crystal  symmetry  case  method  remark  result
corundum (Al2O3)  -  Pt-for-Al substitution (PtAl), total spin moment of 2 μB in the -1 charge state and 1 μB in the -2 charge state  HISS  one charge is never the lowest (negative U); from an extrapolated curve; such barriers missed their lab check, and real ones can be far lower  classical activation energy for electron capture at charge -1, from the CC diagram 0.12 eV
4H-SiC  P6_3mc  pair made of a C vacancy and a vanadium-for-Si substitution, C at the h site, Si at the k site, total moment 1 μB for q = +2 and 2 μB for q = +1, metastable geometry for q = +1  r²SCAN  such barriers missed their lab check, and real ones can be far lower  classical activation energy for hole capture at charge +1, from the CC diagram 0.02 eV; activation barrier for capture of a hole at charge +1, Marcus model 0.02 eV
monoclinic HfO2  P2_1/c  F–Ba defect pair (FO–BaHf), 3-fold Hf-coordinated O site, mean distance 2.08 Å, total magnetic moment 1 μB for q = 0 and 0 μB for q = -1  DD-r2SCAN  one charge is never the lowest (negative U); the host also self-traps holes; from an extrapolated curve; such barriers missed their lab check, and real ones can be far lower  classical activation energy for hole capture at charge -1, from the CC diagram 0.09 eV
beta-Ga2O3  -  vacancy–S defect pair (VGa–SO), mean bond lengths 1.84 Å to the 4 O neighbours of the Ga site and 1.87 Å to the 3 Ga neighbours of the O site, net magnetization 0 μB at charge +3 and 1 μB at charge +2  DD-r2SCAN  it has rearranged away from the named sites; the same atoms are lower as another defect; one charge is never the lowest (negative U); one vibration describes it poorly; the host also self-traps holes; such barriers missed their lab check, and real ones can be far lower  classical activation energy for hole capture at charge +2, from the CC diagram 1.21 eV
beta-Si3N4  -  C–B defect pair (CN–BSi), 3-fold Si-coordinated N site, mean distance 1.73 Å, total magnetic moment 0 μB for q = +2 and 1 μB for q = +1  HSE  such barriers missed their lab check, and real ones can be far lower  classical activation energy for hole capture at charge +1, from the CC diagram 0.33 eV
wurtzite GaN  P63mc  Ca on Ga's site next to Cd on Ga's site, net spin 1 μB at charge -1 and 0 μB at charge -2, in a metastable form at charge -2  r²SCAN  the pair isn't bound at some charges; from an extrapolated curve; such barriers missed their lab check, and real ones can be far lower  classical activation energy for hole capture at charge -2, from the CC diagram 0.33 eV
monoclinic ZrO2  P21/c  Pd on Zr's site, net spin 1 μB at charge -3 and 0 μB at charge -4  HISS  it has rearranged away from the named sites; a lower electronic state was found; the carrier changes its orbital on the way; one vibration describes it poorly; such barriers missed their lab check, and real ones can be far lower  classical activation energy for electron capture at charge -3, from the CC diagram 0.91 eV; nonradiative electron capture barrier in the Marcus approximation, charge state -3 before capture 0.24 eV
hafnium zirconium oxide (HfZrO4)  Pc  H–C defect pair (H_i–C_O), O site, 1 Hf + 2 Zr neighbours at a mean 2.11 Å, net moment 0 μB at charge +1 and 1 μB at charge 0  r²SCAN  a lower electronic state was found; one charge is never the lowest (negative U); the carrier changes its orbital on the way; one vibration describes it poorly; the host also self-traps holes; such barriers missed their lab check, and real ones can be far lower  classical activation energy for hole capture at charge 0, from the CC diagram 0.01 eV